Simulation summary

Calculations on hexagonal intermetallic Sr2Pd6CuAg3 (space group P-6m2) with BEEF-vdW yield an energy of formation of -0.36 eV/atom. Calculations on monoclinic thallium gold oxide (TlAu3O6) (space group C2/m) with r2SCAN+D3(BJ) yield an energy of formation of -0.37 eV/atom. With LAK, we obtain for orthorhombic intermetallic La3InGa (space group Fmmm) (remark: doubtful: it includes the strain energy of another functional's geometry) an energy of formation of -0.55 eV/atom. Calculations on Cd2MgZn5Te8 (space group Cm) with PET-OMat-S (machine-learned potential) yield an energy of formation of -0.51 eV/atom. Calculations on monoclinic barium lanthanum silver sulfide (BaLaAgS3) (space group P2_1/m) with r2SCAN+D4+SOC (remark: doubtful: it includes the strain energy of another functional's geometry) yield an energy of formation of -1.98 eV/atom. Calculations on orthorhombic intermetallic Mg2LaY2 (space group Cmcm) with r2SCAN+SOC (remark: doubtful: it includes the strain energy of another functional's geometry) yield an energy of formation of -0.09 eV/atom. With r2SCAN+SOC, we obtain for WMoSiGe3 (space group Cm) (remark: doubtful: it includes the strain energy of another functional's geometry) an energy of formation of -0.06 eV/atom. Calculations on cubic intermetallic MgAgSn (space group F-43m) with PBEsol yield an energy of formation of -0.20 eV/atom. With PET-OMAD-S (machine-learned potential), we obtain for cubic intermetallic NbW3 (space group Fm-3m) an energy of formation of -0.04 eV/atom. Calculations on monoclinic MgHgZn2Te3Se (space group Cm) with PET-OMat-S+D3(BJ) (machine-learned potential) yield an energy of formation of -0.46 eV/atom. With rVV10, we obtain for ZrS2I2 (space group P-1) an energy of formation of -1.23 eV/atom. Calculations on NaLi2Rh3S6 (space group R-3) with SOGGA yield an energy of formation of -0.83 eV/atom. With r2SCAN, we obtain for tetragonal intermetallic Mg2PdSn2 (space group I4_1/amd) an energy of formation of -0.39 eV/atom. With PET-OMat-S (machine-learned potential), we obtain for tetragonal intermetallic LaIr2Al2 (space group P4/nmm) an energy of formation of -0.90 eV/atom. Calculations on monoclinic indium gallium sulfide (InGaS3) (space group Cc) with TPSS yield an energy of formation of -0.61 eV/atom. Calculations on monoclinic MgMnIn4Se3S5 (space group Cm) with PET-OMat-S (machine-learned potential) yield an energy of formation of -0.64 eV/atom.